DFT results

Compound; Space group; Case; Theory; Remark; Result
TiN (100), bare; -; "reaction RuCp2 → C10H9Ru* + H* (by C-H scission, on the surface's metal atoms; RuCp2 = bis(cyclopentadienyl)ruthenium) at a full inhibitor layer of acetic acid (bound by AcOH → C2H3O2* + ½ H2; 5.6 per nm²), surface cell area 1.78 nm²"; optB88-vdW//r2SCAN+rVV10; "not checked against measurements; from a constrained structure, not a true saddle"; "ETS − E(separated reactants) 4.33 eV; activation barrier from the adsorbed state 4.95 eV; ΔETS, inhibited minus uninhibited surface, each at its best site 3.65 eV"
HfO2-on-SiO2 dielectric stack on the (001) surface of silicon; -; "Si atom (bonded to 2 O at 1.62 to 1.65 Å and 2 Si at 2.38 to 2.40 Å; 0.3 Å into the Si from the Si/SiO2 interface at the channel's lower face) in a stack"; HSE06; one small model of the interface; Si IAO charge (ground state) 1.08 e
β-Si3N4(0001) surface with 6.0 NH2/nm² and 6.0 NH/nm²; -; "reaction N-H* + N-SiH(NMe2)2* → (N)2SiH(NMe2)* + HNMe2 (later ligand exchange; following N-H* + SiH(NMe2)3 → N-SiH(NMe2)2* + HNMe2; the grafted Si is bonded to one NH of the surface), 1.50 nm² supercell"; rev-vdW-DF2//r2SCAN+rVV10; "r2SCAN+rVV10 missed its lab check on barriers; a lower path may exist; may be largely strain"; "activation barrier 2.32 eV; reverse activation barrier with an intermediate as starting state 1.34 eV; overall activation energy, largest rise from any state to a later one, with desorption included 2.32 eV"
one B-for-Al substitution 4.0 Å deep in Al3Ti(110) with Al termination; -; -; rev-vdW-DF2; this method missed its lab check on pure metals; substitution energy of B for Al (B referenced to gas-phase BH3 minus 3/2 H2, Al to solid Al) 0.34 eV
ZnInGaO4; R3m; Ge on Ga's site, ordered model, charge +1, no free-carrier scattering, 1e20 defects/cm³, 300 K, relaxation-time approximation; PBEsol (partly with r2SCAN force constants) + T-matrix and Boltzmann transport; "the same calculation in r2SCAN missed its lab check on dopants that give free carriers; the defect's scattering is probably a little low; the real, disordered material conducts heat much less well"; "vibrational frequency below which modes carry 50% of the phonon heat flux 1.7 THz; phonon mean free path at 50% cumulative thermal conductivity 170 nm"
a free neutral V atom; -; lowest spin-unrestricted state found; scalar-relativistic ωB97M-V; -; net number of unpaired spins 3
indiffusion of atomic oxygen at the nickel/silicon-terminated NiSi(111) surface; -; axes b < a < c, the most weakly bound atom of an adsorbed layer of 5.2 O atoms/nm² (4 per cell), with the others left on the surface, from its most stable site up to 2.15 Å deep to that 2.15 to 4.3 Å deep; RPBE + harmonic transition-state theory on rescaled rev-vdW-DF2 geometries and vibrations; "not checked against measurements; the layer reconstructs the surface, and other reconstructions may be lower; a lower route may have been missed"; "log10 k (k in s⁻¹) at 200 °C -5.7; log10 k (k in s⁻¹) at 300 °C -2.3; log10 k (k in s⁻¹) at 400 °C 0.0"
Ca4Hf3O10; P21/c; -; LDA; the Ruddlesden-Popper cell can't hold tilts that may lower it; static dielectric constant κ (at 0 K) 22
reaction C6H6* → cyclo[CCHCHCHCHCH]* + H* on Si-terminated C54-TiSi2(111) precovered with 18.4 Si per nm²; -; supercell area of 1.36 nm²; harmonic transition-state theory on RPBE//rev-vdW-DF2; "the surface itself rearranges; the layer rearranges into a lower form than its reference; the layer is metastable; only an estimate, as no saddle converged"; log10 of the reactive sticking coefficient at 300 °C -8.2
ZB InP; -; In-site Fe, μi = μi(pure element) for every species; rev-vdW-DF2 with HSE06 band edges; not checked against measurements; "defect formation energy with EF halfway between the VBM and CBM 1.29 eV; defect charge state q (EF at midgap) 0.00 e"
the transition state of the gas-phase silylation ScCl3 + SiH4 → Sc(SiH3)Cl2 + HCl; -; singlet path; ωB97X-D3(BJ); -; "magnitude of ν_imag 412 1/cm; Σq_Hirshfeld (atoms of reactant 1) 0.02 e"
quartz (SiO2); P3221; Cu interstitial neighboring Si-site Al, charge +1, spin 1/2, about C1 symmetry, nucleus: Cu with 3 O at 1.86 to 1.99 Å, part of the defect and with the most spin; HSE06; -; "net spin within the atom's Voronoi cell 0.765 electrons; local s-channel spin population (PAW-sphere projection) 0.016 electrons; Np↑ − Np↓ in the atom's PAW sphere 0.003 electrons; d contribution to the site's PAW-sphere spin magnetisation 0.745 electrons"
MoCl4* on NH-precovered Mo(110), 7.1 NH nm⁻²; -; supercell area of 1.12 nm²; r2SCAN+rVV10//rev-vdW-DF2; "the same calculation in rev-vdW-DF2 missed its lab check on clean surfaces; the layer rearranges into a higher form than its reference, and a lower one may exist; it may split as it lands; an adsorbed state may be short-lived; the layer has a lower arrangement that the search missed; the search may have missed a lower arrangement of the layer"; change in adsorption energy relative to the clean surface (positive = weaker binding) 0.87 eV
an O vacancy near the interface of amorphous SiO2 on amorphous InGaZnO4; -; 0.8 Å into the amorphous InGaZnO4 from interface 1, total charge +1, reaction: H in the O vacancy → the vacancy + H on a nearby anion; r2SCAN; "one path at one site in one model; only H's modes are counted; not checked against measurements"; "zero-point energy correction to the forward activation energy, with hydrogen -0.094 eV; ZPE(TS) − ZPE(initial state), D isotope -0.067 eV; ZPE(transition state) − ZPE(final state) for hydrogen -0.141 eV; zero-point vibrational energy correction to the reverse activation barrier, deuterium isotope -0.100 eV; ZPE correction to the reaction energy (H) 0.046 eV; change in reaction energy due to zero-point energy, deuterated 0.033 eV"
the transition state of the gas-phase ligand exchange MoF6 + SiH3N(CH3)2 → Mo(N(CH3)2)F5 + SiH3F; -; singlet path; ωB97X-D3(BJ); -; "magnitude of ν_imag 138 1/cm; Σq_Hirshfeld (atoms of reactant 1) -0.06 e"
interstitial Zn in amorphous Ta2O5; -; charge +2, Fermi level at the gap centre, ⟨lowest-energy site⟩ averaged over the simulation cells; PBEsol on r2SCAN geometries; "not checked against measurements; a learned potential made the glass"; "incorporation energy with respect to bulk Zn -1.47 eV; formation energy with μ_Zn set to the energy of an isolated Zn atom -3.05 eV"